## LiScW2O8 (C2/c)
r2SCAN meta-GGA results
r2SCAN gap without the coupling: 3.83 eV